Simulation summary

At the transition-state theory on rev-vdW-DF2//r2SCAN+rVV10 (no better than guessing on published processes) level, the initial uptake of tetraisopropoxohafnium with no inhibitor on clean cobalt (0001) versus OH-terminated amorphous SiO₂ (4.1 OH/nm²) (precursor supplied at 10 Pa) (remark: this method missed its lab check on sticking probabilities; first steps on ideal surfaces, not a film's selectivity; one patch of a glass that a learned potential made; the slab has a lower form; this approach missed its lab check on selectivity; uptake on Co(0001) may be too high) shows a log10 of the uptake rate ratio of Co(0001) to SiO₂ at 150 °C of 0.0, a log10 of the uptake rate ratio of Co(0001) to SiO₂ at 250 °C of 0.0 and a log10 of the uptake rate ratio of Co(0001) to SiO₂ at 350 °C of 0.1.